Calculated properties

tetragonal CuGaSe2(110) covered by tetragonal TmOI(001) was studied in r2SCAN+rVV10 with HSE06 band edges (remark: 4f levels left out), where its valence offset (film less substrate) equals -0.963 eV and its conduction offset (film less substrate) equals 1.69 eV.